First-principles data

PBEsol+D3(BJ) gives ordered MgSe0.5S0.5 (P-4m2) a conduction-band effective mass of 0.25 mₑ.

GGA-PBEsol gives Pt3AuAs8 (R-3) a near-Fermi-level density of states (DOS, window half-width ≈ 0.4 eV) of 0.310 states/eV per atom.

PET-OMat-S (machine-learned potential) predicts that KAlSeTe (Cc) has a volume of 33.7 Å³/atom.

r2SCAN+SOC gives Ti5Ga (Cmmm) (in the unit cell of Ti5Sn) a near-Fermi-level density of states (DOS, window half-width ≈ 0.2 eV) of 1.307 states/eV per atom.

GGA-PBEsol gives MgGeO3 (magnesium metagermanate) (R32) a conduction-band effective mass of 0.30 mₑ.

PET-OMat-S (machine-learned potential) predicts that Hf2Ni4ZnGa (P312) has a transverse elastic wave velocity in the polycrystal of 2.404 km/s and a Debye temperature ΘD from the average sound velocity of 330.1 K.

DD-r2SCANH predicts that MgS2O7 (P-1) has a calculated Eg of 10.78 eV.

r2SCAN+rVV10 gives SrLaFeSnO6 (Pc) (remark: not the ground state) a net spin moment of 0.50 μB per atom.